First-principles data

r²SCAN+rVV10 run on SrTiO3 (amorphous), reaction Ti-O + NH3 → Ti-NH2 + H-O of one molecule with one Ti-O bond, at one 1.98 Å bond picked for a low transition state and for a low product, with the attacked Ti bonded to 5 O, and the leaving O to 3 Ti and 1 Sr at angles of 96°, 107° and 156° to the bond, in the product (remark: a learned potential made the glass; other bonds change too; the attacked bond doesn't fully break) finished: Ti–O distance (attacked atom to leaving atom) = 2.15 Å, Ti–N_mol distance at the attacked Ti = 2.28 Å, distance d(N–H) between the molecule's N and the H being transferred = 2.25 Å, distance of the transferred hydrogen atom from the leaving oxygen atom = 0.98 Å
r²SCAN+rVV10 run on TiO2 (amorphous), reaction Ti-O + CH3OH → Ti-OCH3 + H-O of one molecule with one Ti-O bond, transition state for attack at the Ti of one TiO6 unit, on a typical 1.95 Å bond whose leaving O is shared by 3 Ti at 107° and 135° to it (remark: a learned potential made the glass; other bonds change too; the attacked bond doesn't fully break; a higher saddle may lie on the way) finished: Ti–O distance (attacked atom to leaving atom) = 2.29 Å, Ti–O_mol distance at the attacked Ti = 2.11 Å, distance d(O–H) between the molecule's O and the H being transferred = 1.13 Å, distance of the transferred hydrogen atom from the leaving oxygen atom = 1.24 Å